Simulation summary

SnAuO4 (space group Cmmm) | r2SCAN | density 8.76 g/cm³ | energy above competing phases 198 meV/atom | cohesive energy 3.81 eV/atom | states at Fermi level 0.20 per eV per atom
terbium sesquiselenide (Tb2Se3) (space group Fddd) | r²SCAN+rVV10 | volume 28.9 Å³/atom
BaLa3SbTe3 (space group P4/mmm) | r²SCAN+rVV10 | bulk modulus 50 GPa
RhPtNaO4 (space group Pnma), N-for-O substitution | r²SCAN, against HSE06's band edges | dopant acceptor level above the valence-band top 0.45 eV | defect's deepest level, from the nearer band edge 0.45 eV
Bi8Mo7Se12S14 (space group R3) | r²SCAN+rVV10 | formation energy -0.71 eV/atom
MoMgN2 (space group R3m) | r2SCAN | formation energy -1.03 eV/atom
Zr2Cu3LiO6 (space group C2/m) | HSE06 | calculated band gap 3.49 eV
La3CAs (space group Pnma) | r2SCAN | volume 25.1 Å³/atom